DFT results

elementary step RhF₆* → RhF₅* + F* on Si-covered Rh(111) with 9.9 preadsorbed Si atoms per nm², simulation cell of 1.01 nm² in the surface plane
functional: r2SCAN+rVV10//rev-vdW-DF2
remark: the same calculation in rev-vdW-DF2 missed its lab check on clean surfaces' barriers; an adsorbed state may be short-lived; it may split as it lands; the slab's lower magnetic state isn't used; further bonds break past the saddle
forward barrier Ea,fwd, referenced to the adsorbed reactant: 0.10 eV

CH₃OH* → CH₃* + OH* step on acac-precovered Ir(111) (3.1 acac nm⁻²), 1.61 nm² cell, acac: acetylacetonate
functional: r2SCAN+rVV10//rev-vdW-DF2
remark: the same calculation in rev-vdW-DF2 missed its lab check on clean surfaces' barriers; the layer has a lower arrangement that the search missed; the search may have missed a lower arrangement of the layer; only an estimate, as no saddle converged
forward barrier Ea,fwd, referenced to the adsorbed reactant: 1.33 eV
transition-state energy relative to the gas-phase reactant: 0.81 eV

the reaction Ru(CH2CHCHCH2)(PhEt)* → Ru(CH2CHCHCH)(PhEt)* + H* on Ru(10-11), PhEt: ethylbenzene
functional: rev-vdW-DF2
remark: this method missed its lab check; an adsorbate's ring lies on the surface, and has nearly left its metal
forward barrier Ea,fwd, referenced to the adsorbed reactant: 0.34 eV

elementary step N₂O* → N₂* + O* on C₆H₆-covered Mo(110) with 1.7 preadsorbed C₆H₆ per nm², simulation cell of 1.75 nm² in the surface plane
functional: optB88-vdW//rev-vdW-DF2
remark: the same calculation in rev-vdW-DF2 missed its lab check on clean surfaces' barriers; an adsorbed state may be short-lived; it may split as it lands
forward barrier Ea,fwd, referenced to the adsorbed reactant: 0.01 eV

reaction SiHCl3* → SiCl3* + H* on Si-terminated PtSi(011) (axes b < a < c) precovered with 3.8 PF3 per nm², simulation cell of 1.58 nm² in the surface plane
functional: RPBE//rev-vdW-DF2
remark: the layer has a lower arrangement that the search missed; the reactant is unbound in this method, so this means little
forward barrier Ea,fwd, referenced to the adsorbed reactant: 0.62 eV

reaction Al(dmap)(CH3)2* → Al(CH3)2* + dmap* on Al/Cu-terminated η2-CuAl(001) (axes b < c < a), dmap: 1-dimethylamino-2-propoxide
functional: r2SCAN+rVV10//rev-vdW-DF2
remark: the same calculation in rev-vdW-DF2 missed its lab check; the barrier may be too low, as DFT didn't follow the whole path
forward barrier Ea,fwd, referenced to the adsorbed reactant: 1.21 eV
transition-state energy relative to the gas-phase reactant: -0.94 eV

Ni(iPr-amd)2* → Ni(CH₃CH(CH₃)NC(CH₃)NC(CH₃)CH₃)(iPr-amd)* + H* on Al/Ni-terminated NiAl(110) in the presence of 3.0 preadsorbed C₂H₅ per nm², 1.64 nm² cell, iPr-amd: N,N'-diisopropylacetamidinate
functional: r2SCAN+rVV10//rev-vdW-DF2
remark: the same calculation in rev-vdW-DF2 missed its lab check on clean surfaces' barriers
forward barrier Ea,fwd, referenced to the adsorbed reactant: 1.20 eV
transition-state energy relative to the gas-phase reactant: -0.22 eV

AlH₂(N(CH₃)₃)* → AlH(N(CH₃)₃)* + H* on Al-terminated Ni₂Al₃(10-11)
functional: RPBE//rev-vdW-DF2
forward barrier Ea,fwd, referenced to the adsorbed reactant: 0.32 eV

the reaction Si2H6* → SiH3SiH2* + H* on Si-terminated C54-TiSi2(111) precovered with 10.3 CH3 per nm², 1.36 nm² cell
functional: RPBE//rev-vdW-DF2
remark: the surface itself rearranges; the layer rearranges into a lower form than its reference; an adsorbed state may be short-lived; the layer has a lower arrangement that the search missed; counts from the reactant's rearranged layer; may include a further rebuilding of the surface; the barrier may be too low, as DFT didn't follow the whole path; the reactant is unbound in this method, so this means little
forward barrier Ea,fwd, referenced to the adsorbed reactant: 2.54 eV

Al(C₂H₅)₃* splitting into Al(C₂H₅)₂* and C₂H₅* on the (110) facet of D0₂₃-ZrAl₃, Al-terminated
functional: rev-vdW-DF2
remark: this method missed its lab check; it probably has a faster way to split; the saddle is mainly another motion than the bond's breaking; a reactant or product has no intact minimum; further bonds break past the saddle
forward barrier Ea,fwd, referenced to the adsorbed reactant: 0.05 eV
transition-state energy relative to the gas-phase reactant: -1.32 eV

surface reaction Co(CH₂CHCH₂)(CO)₃(ads) → Co(CH₂CHCH)(CO)₃(ads) + H(ads) on Co/Si-terminated CoSi(100) initially covered with 6.4 Cl adatoms per nm², simulation cell of 1.56 nm² in the surface plane
functional: optB88-vdW//rev-vdW-DF2
remark: the same calculation in rev-vdW-DF2 missed its lab check on clean surfaces' barriers; the surface itself rearranges; the layer rearranges into a higher form than its reference, and a lower one may exist; the barrier may be too high, as the path starts above the reactants' lowest state
forward barrier Ea,fwd, referenced to the adsorbed reactant: 0.74 eV

reaction (MeCp)* → cyclo[C(CH2)CHCHCHCH]* + H* on Si-terminated HfSi(210) (axes b < c < a)
functional: r2SCAN+rVV10//rev-vdW-DF2
remark: the same calculation in rev-vdW-DF2 missed its lab check
forward barrier Ea,fwd, referenced to the adsorbed reactant: 1.10 eV